First-principles data

Q: What does HSE06+D3 give for ZnGa2SnP4 (space group I-42m)?
A: The energy of formation is -0.37 eV/atom.

Q: What does HSE06 give for K2CdSiTe2Se2 (space group Fmm2)?
A: The net moment is 0.00 μB/atom.